First-principles data

formula; space group; system; lab value; method; remark; result
V3Ta2HfN6; P-6m2, no. 187; -; -; optB86b-vdW; -; electronic DOS in a window of about ±0.4 eV centered on the Fermi energy 0.381 states/eV per atom
AlCd3B8; P6/mmm, no. 191; -; -; r2SCAN+rVV10; -; electronic DOS in a window of about ±0.4 eV centered on the Fermi energy 0.192 states/eV per atom
Ge3C; P-4m2; -; -; hybrid DFT (HSE06); -; electronic DOS in a window of about ±0.4 eV centered on the Fermi energy 0.040 states/eV per atom
TiV3; Cmmm, no. 65; -; -; hybrid DFT (HSE06); -; electronic DOS in a window of about ±0.4 eV centered on the Fermi energy 1.131 states/eV per atom
CaRhN; P42/mmc; -; -; AM05; -; electronic DOS in a window of about ±0.4 eV centered on the Fermi energy 0.449 states/eV per atom
ordered WGe0.25Si1.75; Pmm2, no. 25; -; -; BEEF-vdW; -; electronic DOS in a window of about ±0.4 eV centered on the Fermi energy 0.151 states/eV per atom
Pd4SO3; I-42m, no. 121; -; -; DFT-PBEsol; -; "electronic DOS in a window of about ±0.4 eV centered on the Fermi energy 0.271 states/eV per atom; shear modulus (VRH average) 29.14 GPa; Young's modulus (Voigt–Reuss–Hill average) 82.36 GPa; maximum zone-centre phonon frequency ω_max of the modelled cell 552.5 cm⁻¹; ΔH_mix relative to PdO (P42/mmc) and PdS (P42/mmc) 33.94 meV/atom; ν_VRH 0.413"
Ta; Im-3m, no. 229; -; plasma energy = 6.2 eV; DFT (r2SCAN); -; "electronic DOS in a window of about ±0.4 eV centered on the Fermi energy 1.287 states/eV per atom; directionally averaged bare plasma frequency 8.871 eV; ρ0λ averaged over transport directions 4.322 10⁻¹⁶ Ω m²"
ZnAg4Sr; P-6m2, no. 187; -; -; DFT (r2SCAN); doubtful; electronic DOS in a window of about ±0.4 eV centered on the Fermi energy 0.354 states/eV per atom
IrC2; Immm, no. 71; -; -; MS2; -; electronic DOS in a window of about ±0.4 eV centered on the Fermi energy 0.348 states/eV per atom
SnCuAuPd; P-1, no. 2; -; -; hybrid DFT (HSE06); -; electronic DOS in a window of about ±0.4 eV centered on the Fermi energy 0.306 states/eV per atom
AlV3Nb2; R-3m, no. 166; -; -; WC; -; electronic DOS in a window of about ±0.4 eV centered on the Fermi energy 1.109 states/eV per atom
Ti2Al5Ag; Amm2; -; -; PBEsol+SOC; -; "electronic DOS in a window of about ±0.4 eV centered on the Fermi energy 0.562 states/eV per atom; largest single-site spin moment (m_max) 0.191 μB; magnitude of the largest atomic orbital magnetic moment 0.001 μB"
PtRuCa2O6; C2/m, no. 12; -; -; PBEsol+SOC; -; "electronic DOS in a window of about ±0.4 eV centered on the Fermi energy 0.315 states/eV per atom; largest single-site spin moment (m_max) 1.230 μB; magnitude of the largest atomic orbital magnetic moment 0.119 μB"
PtNiCo4Fe2B4; Amm2, no. 38; -; -; AM05; -; "electronic DOS in a window of about ±0.4 eV centered on the Fermi energy 0.937 states/eV per atom; spin polarization ratio near the Fermi energy -50.28 %; largest single-site spin moment (m_max) 2.160 μB"
AlIr3V2; P4/mmm, no. 123; -; -; DFT (LDA); -; electronic DOS in a window of about ±0.4 eV centered on the Fermi energy 0.782 states/eV per atom
CoMn2CrTa2; C2/m, no. 12; -; -; vdW-DF-cx; -; electronic DOS in a window of about ±0.4 eV centered on the Fermi energy 1.259 states/eV per atom
Mg2YLu2In; P3m1; -; -; hybrid DFT (HSE06); -; "electronic DOS in a window of about ±0.4 eV centered on the Fermi energy 0.564 states/eV per atom; shear modulus (VRH average) 33.35 GPa; Young's modulus (Voigt–Reuss–Hill average) 82.39 GPa; maximum zone-centre phonon frequency ω_max of the modelled cell 239.8 cm⁻¹; ΔH_mix relative to Mg2Y3In (P-3m1) and Mg2Lu3In (P-3m1) -3.194 meV/atom; ν_VRH 0.235"
Nb2TiPtS8; P3m1, no. 156; +1.2% equibiaxial strain in (0001); -; HSE06+D3(BJ); -; "electronic DOS in a window of about ±0.4 eV centered on the Fermi energy 0.301 states/eV per atom; elastic strain energy 3.498 meV/atom; mean in-plane normal stress in the tension-positive convention 2.488 GPa"
InPd; R-3m, no. 166; -; -; hybrid DFT (HSE06); -; electronic DOS in a window of about ±0.4 eV centered on the Fermi energy 0.272 states/eV per atom
Ga7NSb6; R3m; -; -; DFT (LDA); -; electronic DOS in a window of about ±0.4 eV centered on the Fermi energy 0.145 states/eV per atom
Mo2W2Ge3Si5; P4mm, no. 99; -; -; vdW-DF3-opt1; -; electronic DOS in a window of about ±0.4 eV centered on the Fermi energy 0.179 states/eV per atom
Ag4CuAu3P4; I-42m; -; -; MS-B86bl; -; electronic DOS in a window of about ±0.4 eV centered on the Fermi energy 0.361 states/eV per atom
ε-Ti2N; -; -; -; optB88-vdW; -; electronic DOS in a window of about ±0.4 eV centered on the Fermi energy 0.540 states/eV per atom